Simulation summary

PuNa2Br2Cl4 (C2/m) by r2SCAN+U → barycentre of the filled part of the Cl 3p band referenced to the valence band edge Ev -2.08 eV
Cr4OF11 (P1) by r2SCAN+U → n(Cr 3d) per atom summed over filled states 3.8, barycentre of the filled part of the Cr 3d band referenced to the valence band edge Ev -2.77 eV, n(O 2p) per atom summed over filled states 4.6, barycentre of the filled part of the O 2p band referenced to the valence band edge Ev -3.31 eV, n(F 2p) per atom summed over filled states 5.6, barycentre of the filled part of the F 2p band referenced to the valence band edge Ev -4.25 eV
Rh4LaSe8 (R-3m) by DFT-r2SCAN → La 5d PDOS at EF (states/eV/La atom) 0.055, La 4f PDOS at EF (states/eV/La atom) 0.087, Rh 4d PDOS at EF (states/eV/Rh atom) 0.72, Se 4p PDOS at EF (states/eV/Se atom) 0.69
Zn2AgPd2 (P4/mbm) by DFT-r2SCAN → imaginary part of the interband dielectric function at 3 eV 9.9, imaginary part of the interband dielectric function at 5 eV 4.0
MgVF6 (C2/m) by r2SCAN+U → local magnetic moment on V 0.79 μB
ScPdSn (P-62c) by DFT-r2SCAN → Vzz at the Sc nucleus -1.69 ×10²¹ V/m², ηQ(Sc) 0.45, magnitude of CQ(Sc) 9.00 MHz, maximum scandium nuclear quadrupole resonance (NQR) frequency 1.89 MHz, Vzz at the Sn nucleus -10.9 ×10²¹ V/m², ηQ(Sn) 0.82
RuFeV6 (Cmmm) by DFT-r2SCAN → average partial charge on vanadium by Bader partitioning 0.46 e, average partial charge on iron by Bader partitioning -1.04 e, average partial charge on ruthenium by Bader partitioning -1.72 e
CaYAgSe3 (P21/m) by DFT-r2SCAN → ⟨V_Bader⟩(Ag) 19.3 Å³, ⟨V_Bader⟩(Ca) 14.7 Å³, ⟨V_Bader⟩(Y) 15.0 Å³, ⟨V_Bader⟩(Se) 33.6 Å³
MgIr2Sn (Fm-3m) by DFT-r2SCAN → density of states at the Fermi energy 0.41 per eV per atom
Ca2MgPuO6 (P21/c) by DFT-r2SCAN → shortest Pu–O distance 2.05 Å, shortest Mg–O distance 2.10 Å, shortest Ca–O distance 2.32 Å
MoHf2O6 (P-1) by DFT-HSE06 → magnitude of the largest Mo magnetic moment within atomic spheres 1.12 μB
Sn3Zr10Sb3 (P-62m) by DFT-r2SCAN → n(Zr 4d) per atom summed over filled states 3.2, occupied Zr 4d band center relative to the Fermi level -1.98 eV, n(Sn 5s) per atom summed over filled states 1.3, occupied Sn 5s band center relative to the Fermi level -8.22 eV, n(Sn 5p) per atom summed over filled states 3.0, occupied Sn 5p band center relative to the Fermi level -2.95 eV
RbBaVF6 (P3m1) by r2SCAN+U → local magnetic moment on V 1.53 μB
PdMo5Ta6 (Immm) by DFT-r2SCAN → formation energy -0.22 eV/atom
GaPd2Sr2 (Immm) by DFT-r2SCAN → intensity reflection coefficient at 450 nm 44 %, intensity reflection coefficient at 550 nm 57 %, intensity reflection coefficient at 633 nm 58 %, intensity reflection coefficient at 650 nm 59 %
Pd2TaTe3 (P2_1/m) by r2SCAN+rVV10 (remark: metallic, and in good metals electrons carry most of the heat) → B/G 1.81, longitudinal sound velocity 2.72 km/s, sound velocity vT (shear mode) 1.53 km/s, vm 1.70 km/s, Debye temperature θD 175 K, minimum lattice thermal conductivity 0.38 W m-1 K-1
Zn6Ir3Mg2 (C2/m) by DFT-r2SCAN → density of states at the Fermi energy 0.37 per eV per atom
C11H14N2O (C2/c) by r2SCAN+rVV10 → CBM effective mass 3.20 mₑ
Mg3Rb2S4 (Ibam) by r2SCAN+rVV10 → CBM effective mass 0.31 mₑ
CsCl-type CdTm by DFT-r2SCAN → imaginary part of the interband dielectric function at 0.5 eV 3.4, imaginary part of the interband dielectric function at 0.75 eV 2.6, imaginary part of the interband dielectric function at 1 eV 14, imaginary part of the interband dielectric function at 1.25 eV 23, imaginary part of the interband dielectric function at 1.5 eV 22, imaginary part of the interband dielectric function at 2 eV 16
PdGa2Br6Cl2 (C2/m) by r2SCAN+rVV10 → effective mass of holes in a direction inclined at 2° to [10−1] 4.6 mₑ, hole mass 28° off the ab-plane normal 11 mₑ, hole effective mass along the b axis 18 mₑ
Zn6La2Ba (P6/mmm) by DFT-r2SCAN → Vzz at the Ba nucleus 7.95 ×10²¹ V/m², ηQ(Ba) 0.00, magnitude of CQ(Ba) 45.4 MHz, maximum barium nuclear quadrupole resonance (NQR) frequency 22.7 MHz, Vzz at the La nucleus -0.75 ×10²¹ V/m², ηQ(La) 0.00
Sn4Ti3Zr2 (P2_1/c) by DFT-r2SCAN → free-carrier plasma frequency 2.13 eV, r.m.s. Fermi speed 2.25 ×10⁵ m/s, ρ0 × λ 26.3 ×10⁻¹⁶ Ω m², lowest Drude plasma frequency 1.77 eV, Drude plasma energy (maximum over directions) 2.35 eV, resistivity–mean free path product along the best axis 21.9 ×10⁻¹⁶ Ω m²
K8P2Po (Immm) by r2SCAN+rVV10 shifted to the HSE06 gap → calculated absorption onset relative to the band gap 0.25 eV, threshold energy for direct absorption of 10 per micrometer 2.18 eV, direct absorption coefficient at 589 nm 9.0 per μm, η_max of an ideal 0.5 μm thick solar cell (direct transitions only) 26.7 %